Calculated properties

We ran r²SCAN on Cu2MgSiSe3S (space group Cm) and found that its mass density is 4.43 g/cc, its energy above the convex hull of competing phases is 20 meV atom⁻¹ and its cohesion energy is 3.78 eV/atom. When orthorhombic BaAu<sub>2</sub>SnS<sub>4</sub> (space group I222, #23) is calculated with r²SCAN, the mass density is 6.03 g/cc, the energy above the convex hull of competing phases is 19 meV atom⁻¹ and the cohesion energy is 3.88 eV/atom. In the lab, BaAu2SnS4 (orthorhombic, C2221) shows a density of 6.34 g/cm³ (calculated from lattice parameters). When orthorhombic LaAlBr<sub>6</sub> (space group Pnna, #52) is calculated with r²SCAN, the mass density is 3.15 g/cc, the energy above the convex hull of competing phases is 3 meV atom⁻¹ and the cohesion energy is 3.73 eV/atom. We ran r2SCAN+U on triclinic La<sub>7</sub>Ni<sub>8</sub>ScO<sub>16</sub>(O<sub>2</sub>)<sub>8</sub> (space group P1, #1) and found that its mass density is 5.49 g/cc and its energy above the convex hull of competing phases is 196 meV atom⁻¹. When cubic CoNi<sub>6</sub>Ge (space group Fm-3m, #225) is calculated with r²SCAN, the mass density is 9.25 g/cc, the energy above the convex hull of competing phases is 32 meV atom⁻¹, the cohesion energy is 4.66 eV/atom and the electronic density of states at the Fermi level N(E<sub>F</sub>) is 0.77 per eV per atom. When Sr2InO3Cl (space group P-421m) is calculated with r2SCAN+rVV10, the mass density is 5.13 g/cc, the energy above the convex hull of competing phases is 17 meV atom⁻¹ and the cohesion energy is 4.99 eV/atom. We ran r2SCAN+rVV10 on cubic Ga<sub>3</sub>AlSb<sub>4</sub> (space group P-43m, #215) and found that its mass density is 5.24 g/cc, its energy above the convex hull of competing phases is 2 meV atom⁻¹ and its cohesion energy is 3.21 eV/atom. When rhombohedral Sc<sub>3</sub>O<sub>2</sub>Se<sub>2</sub> (space group R-3m, #166) is calculated with r²SCAN, the mass density is 4.78 g/cc, the energy above the convex hull of competing phases is 45 meV atom⁻¹, the cohesion energy is 6.07 eV/atom and the electronic density of states at the Fermi level N(E<sub>F</sub>) is 0.39 per eV per atom. We ran r2SCAN+D4 on triclinic Li<sub>3</sub>RhH(C<sub>6</sub>H<sub>3</sub>O<sub>3</sub>N)(C<sub>6</sub>H<sub>4</sub>O<sub>3</sub>N)<sub>3</sub>·4H<sub>2</sub>O (space group P1, #1) and found that its mass density is 1.85 g/cc. When rhombohedral Zn<sub>3</sub>Ge<sub>5</sub>Re<sub>4</sub>O<sub>6</sub>N<sub>10</sub> (space group R3m, #160) is calculated with r²SCAN, the mass density is 8.67 g/cc, the energy above the convex hull of competing phases is 40 meV atom⁻¹ and the cohesion energy is 4.95 eV/atom. We ran r²SCAN on VRu3 (space group P21/m) and found that its mass density is 10.88 g/cc, its energy above the convex hull of competing phases is 95 meV atom⁻¹, its cohesion energy is 5.98 eV/atom and its electronic density of states at the Fermi level N(E<sub>F</sub>) is 0.82 per eV per atom. When trigonal RbSc<sub>2</sub>Ti<sub>3</sub>N<sub>6</sub> (space group P3m1, #156) is calculated with r²SCAN, the mass density is 4.85 g/cc, the energy above the convex hull of competing phases is 27 meV atom⁻¹, the cohesion energy is 6.01 eV/atom and the electronic density of states at the Fermi level N(E<sub>F</sub>) is 0.16 per eV per atom.